Calculated properties

crystal & system & theory & remark & log10 of the rate constant of crossing the barrier in s⁻¹ (from the adsorbed state, 300 °C) & log10 of the rate constant of crossing the barrier in s⁻¹ (from the adsorbed state, 400 °C) \\
\hline
alpha-cristobalite SiO$_2$ (101) surface, single silanol coverage 4.9 /nm² & reaction O-Si(OEt)3* + H2O → O-Si(OH)(OEt)2* + EtOH (co-reactant's ligand exchange; following O-H* + Si(OEt)4 → O-Si(OEt)3* + EtOH; the grafted Si is bonded to one O of the surface), cell cross-section 1.63 nm² parallel to the surface & transition-state theory on ωB97M-V//r2SCAN+rVV10 with a CCSD(T) cluster correction & r2SCAN+rVV10 missed its lab check on barriers; a higher saddle may lie on the way & -0.7 & 1.1 \\